Ti2ReZn [P4/mmm]
functional: r²SCAN
reflectance dip wavelength: 540 nm
reflectivity at the bottom of the spectral dip: 48 %

MoMnIrSi [F-43m]
functional: r²SCAN
reflectance dip wavelength: 420 nm
reflectivity at the bottom of the spectral dip: 50 %

Ca2ZnSi3 [Imm2]
functional: r²SCAN
reflectance dip wavelength: 540 nm
reflectivity at the bottom of the spectral dip: 37 %

ZnGe2P [Pmm2]
functional: r²SCAN
reflectance dip wavelength: 700 nm
reflectivity at the bottom of the spectral dip: 30 %

CaAg2BiSb [P4/nmm]
functional: r²SCAN+rVV10
reflectance dip wavelength: 740 nm
reflectivity at the bottom of the spectral dip: 39 %

TaV5 [P63/mmc]
functional: r²SCAN
reflectance dip wavelength: 400 nm
reflectivity at the bottom of the spectral dip: 54 %

Cu2AuZnAl [P21/m]
functional: r²SCAN
reflectance dip wavelength: 400 nm
reflectivity at the bottom of the spectral dip: 45 %

Y3Mg2Rh3Zn [Amm2]
functional: r²SCAN
reflectance dip wavelength: 600 nm
reflectivity at the bottom of the spectral dip: 54 %

AuP2 [Cmmm]
functional: r²SCAN
reflectance dip wavelength: 450 nm
reflectivity at the bottom of the spectral dip: 34 %

Ti3RhIr2 [P4/mmm]
functional: r²SCAN
reflectance dip wavelength: 600 nm
reflectivity at the bottom of the spectral dip: 52 %

Fe6Ga [R-3m]
functional: r²SCAN
reflectance dip wavelength: 410 nm
reflectivity at the bottom of the spectral dip: 48 %

Pa2CH2 [P-3m1]
functional: r²SCAN
reflectance dip wavelength: 510 nm
reflectivity at the bottom of the spectral dip: 36 %

Ba2SnGe3 [Fmmm]
functional: r²SCAN
reflectance dip wavelength: 540 nm
reflectivity at the bottom of the spectral dip: 37 %

CaCu2Si [Cmcm]
functional: r²SCAN
reflectance dip wavelength: 570 nm
reflectivity at the bottom of the spectral dip: 37 %

Sc2W2C3 [C2/m]
functional: r²SCAN
reflectance dip wavelength: 410 nm
reflectivity at the bottom of the spectral dip: 38 %

BaRhPdAs2 [I-4m2]
functional: r²SCAN
reflectance dip wavelength: 430 nm
reflectivity at the bottom of the spectral dip: 29 %